With r²SCAN+rVV10, we obtain for CO2 adsorbed on β-Si3N4(0001) with 6.0 F and 6.0 NH per nm² (coverage 0.67 per nm², intact) a shortest nonbonded distance from O of the adsorbed species to H of the substrate surface of 2.38 Å and a largest adsorption-induced change in C-O bond length of 0.003 Å.
With r²SCAN+rVV10, we obtain for EtOH adsorbed on diamond(100)-(2×1), with one H on each dimer atom (intact molecule, surface coverage 0.99 nm^-2) a shortest nonbonded distance from O of the adsorbed species to H of the substrate surface of 2.49 Å.
With r²SCAN+rVV10, we obtain for Cr(CO)6 adsorbed on TiN(111), with a full layer of NH in the places of the next N (coverage 1.08 per nm², intact) (remark: an idealized termination) a shortest nonbonded distance from O of the adsorbed species to H of the substrate surface of 2.47 Å.
With r²SCAN+rVV10, we obtain for O3 on amorphous SiO2 with 2.1 trimethylsiloxy (OSiMe3) and 2.1 OH groups per nm² (intact molecule, surface coverage 0.69 nm^-2) (remark: one small patch, and a learned potential made the glass; the surface is metastable, as it has a lower form; at best metastable, as a reacted form is lower in r2SCAN+rVV10) a shortest nonbonded distance from O of the adsorbed species to H of the substrate surface of 2.20 Å and a largest O-O bond length change upon adsorption of 0.003 Å.